DFT results

When F on O's site next to interstitial F in monoclinic HfO2 (P21/c) (charge -1, spin 1/2, on the O site with 3 Hf at a mean 2.08 Å, about C1 symmetry, nucleus: O with 4 Hf at 2.13 to 2.23 Å, 2.23 Å from the atom with the most spin) is calculated with PBEsol on HSE06 geometries, the isotropic ¹⁷O hyperfine coupling a is -2.66 MHz, the axial ¹⁷O hyperfine coupling b (A∥ = a + 2b) is -3.81 MHz, the quadrupole coupling eQVzz/h of ¹⁷O is -0.93 MHz and the net spin on the atom (in its Voronoi cell) is 0.049 electrons.

When a substitutional germanium impurity at the silicon site (Ge_Si) in quartz (SiO₂) (P3₂21, #154) (charge -1, spin 1/2, about C1 symmetry, nucleus: O with 1 Si at 1.59 Å and 1 Ge at 1.88 Å, 1.88 Å from the atom with the most spin, mean of 2 alike) is calculated with PBEsol on HSE06 geometries (remark: a lower, rearranged state exists), the isotropic ¹⁷O hyperfine coupling a is -127 MHz, the axial ¹⁷O hyperfine coupling b (A∥ = a + 2b) is -29.9 MHz and the net spin on the atom (in its Voronoi cell) is 0.191 electrons.

When a carbon interstitial defect (Cᵢ) in alpha-Al₂O₃ (R-3c, #167) (charge +1, spin 1/2, about C1 symmetry, nucleus: O with 4 Al at 1.86 to 2.00 Å, 2.4 Å from the atom with the most spin) is calculated with hybrid DFT (HSE06) (remark: this charge is never the stable one), the isotropic ¹⁷O hyperfine coupling a is -32.3 MHz, the axial ¹⁷O hyperfine coupling b (A∥ = a + 2b) is -7.97 MHz, the quadrupole coupling eQVzz/h of ¹⁷O is 2.83 MHz, the field-gradient asymmetry η is 0.11, the net spin on the atom (in its Voronoi cell) is 0.050 electrons and the net s spin on the atom (in its PAW sphere) is 0.004 electrons.

When Cr on Ga's site in InGaZnO4 (P2/m) (Ga and Zn ordered in rows, charge +2, spin 1/2, about Cs symmetry, nucleus: O with 1 Cr at 1.76 Å, 1 Ga at 2.02 Å and 1 Zn at 2.12 Å, 1.76 Å from the atom with the most spin, mean of 2 alike) is calculated with hybrid DFT (HSE06), the isotropic ¹⁷O hyperfine coupling a is -2.67 MHz, the axial ¹⁷O hyperfine coupling b (A∥ = a + 2b) is -11.3 MHz, the quadrupole coupling eQVzz/h of ¹⁷O is 5.92 MHz, the field-gradient asymmetry η is 0.42, the net spin on the atom (in its Voronoi cell) is 0.025 electrons and the net p spin on the atom (in its PAW sphere) is 0.013 electrons.

When a substitutional magnesium impurity at the zinc site adjacent to a zinc monovacancy (Mg_Zn–V_Zn) in zincite (ZnO) (charge 0, spin 1, about C1 symmetry, nucleus: O with 3 Zn at 2.00 to 2.01 Å, 3.66 Å from the atom with the most spin) is calculated with DD-PBE0 on HSE06 geometries, the isotropic ¹⁷O hyperfine coupling a is -26.0 MHz, the axial ¹⁷O hyperfine coupling b (A∥ = a + 2b) is -61.2 MHz, the quadrupole coupling eQVzz/h of ¹⁷O is -12.7 MHz and the net spin on the atom (in its Voronoi cell) is 0.832 electrons.

When a substitutional lanthanum impurity at the zirconium site (La_Zr) in Hf1 O4 Zr1 (Pc, #7) (polar orthorhombic phase, Hf and Zr in alternate (001) planes, charge +2, spin 3/2, about C1 symmetry, nucleus: O with 2 Hf at 2.08 to 2.09 Å, 1 O at 2.29 Å and 1 La at 2.43 Å, 4.4 Å from the atom with the most spin) is calculated with PBEsol on HSE06 geometries (remark: a lower, rearranged state exists; the ground state is unsure; the defect's images may have set the spin's place), the isotropic ¹⁷O hyperfine coupling a is -11.0 MHz, the axial ¹⁷O hyperfine coupling b (A∥ = a + 2b) is -17.4 MHz, the quadrupole coupling eQVzz/h of ¹⁷O is -5.04 MHz and the net spin on the atom (in its Voronoi cell) is 0.343 electrons.